We ran DFT-r2SCAN on a neutral interstitial boron atom (Bᵢ) in AgAu₂ (space group I4/mmm) (in the silver-rich limit, using a cell of 27 atoms) (remark: doubtful) and found that its formation energy is 1.89 eV.

When palladium incorporated on the silver sublattice (Pd(Ag)) in AgY₄La (space group P4/mmm) (site fraction 1/4) is calculated with DFT-HSE06, the substitutional energy is -1.21 eV.